Calculated properties

[DFT (r2SCAN)] tetragonal Au8Mn [I4/mmm, no. 139]: size of the spin moment per manganese atom with spin-orbit interaction included = 4.37 Bohr magnetons
[DFT (r2SCAN)] La2ScSn2 [Immm]: size of the spin moment per scandium atom with spin-orbit interaction included = 0.35 Bohr magnetons
[r2SCAN+rVV10] InPu2Cl6 [P-31m]: size of the spin moment per plutonium atom with spin-orbit interaction included = 4.91 Bohr magnetons, total ms (with SOC) = 10.71 μB per formula unit
[r2SCAN+U] trigonal Cl6NpRb [P-31c, no. 163]: size of the spin moment per neptunium atom with spin-orbit interaction included = 2.06 Bohr magnetons